We ran DFT-LDA on Hf3Mn2Ag (P4/mmm) (at 5 GPa) and found that its DOS near EF (about ±0.2 eV) is 0.753 states/eV per atom.
We ran PET-OMat-S (machine-learned potential) on WCrPt6 (Pmm2) and found that its average volume per atom is 15.2 Å3/atom.